First-principles data

| compound | space group | theory | remark | top zone-centre optical mode [1/cm] |
|---|---|---|---|---|
| monoclinic ScSr₂SbO₆ | C2/m, #12 | DFT-PBEsol | without LO-TO splitting | 760 |
| cubic ZnS₂ (zinc disulfide) | Pa3̄, #205 | DFT-r2SCAN | without LO-TO splitting | 502 |